- Ge3 Si1 (P3m1): rSCAN volume 22.2 Å³/atom
- Ga4Al3SbAs6 (R3m), at 1.5 GPa: SCAN calculated band gap 0.26 eV